DFT results

ilmenite-type ZnGeO3 (R-3) by r2SCAN -> average volume per atom 9.9 Å^3/atom